Q: What does PBEsol give for SrScAs (#129)?
A: The electronic density of states near the Fermi level (within about 0.2 eV) is 0.860 states/eV per atom, the modulus of rigidity (Hill average) is 22.16 GPa, the modulus of elasticity (Hill average) is 50.80 GPa, the elastic modulus C11 is 88.37 GPa, the elastic modulus C12 is 17.64 GPa and the elastic modulus C13 is 9.80 GPa.

Task: estimate the HLE16 result for Ba4P2O(1 1 0) surface (#64) (16.2 Å slab).
Answer: E_vac − E_VBM 2.89 eV

Q: What does HSE06 give for Cr substituting for Zn in Cu2ZnGeTe4 (I-42m) (1 in 4)?
A: The computed energy separation between the highest filled and lowest empty states is 0.000 eV, the total spin moment ms of the cell is 4 Bohr magnetons and the maximum site-projected spin moment is 3.903 Bohr magnetons.

Q: What does LDA give for the point defect P_As (site 2 of 5) in BeAs2 (#15) (substituted fraction x = 1/16) (remark: doubtful: it includes the strain energy of another functional's geometry)?
A: The energy of substitution is -0.16 eV.